Q: What does SevenNet-0 (machine-learned potential) give for CuGeF₆ (P1̄) (-0.5% biaxial strain in the (001) plane)?
A: The wavenumber of the lowest-lying optical phonon at the Brillouin zone centre (negative if imaginary) is 81.04 cm-1.